Calculated properties

We ran rev-vdW-DF2 on adsorbed CH4 on Cu(111) and found that its carbon–hydrogen bond length in the adsorbate is 1.10 angstrom. We ran rev-vdW-DF2 on CH4 adsorbed on Si-terminated CoSi2(111) and found that its carbon–hydrogen bond length in the adsorbate is 1.10 angstrom. We ran rev-vdW-DF2 on Mo(CH2CHCH2)Cp(CO)2 adsorbed on Mo(111) (remark: some starts fell apart, so it may be short-lived) and found that its carbon–hydrogen bond length in the adsorbate is 1.18 angstrom and its largest C-O bond length inside the adsorbate is 1.39 angstrom. When CH3F adsorbed on Ru/Si-terminated CsCl-type RuSi(110) is calculated with rev-vdW-DF2, the carbon–hydrogen bond length in the adsorbate is 1.10 angstrom and the carbon–fluorine bond length in the adsorbate is 1.41 angstrom.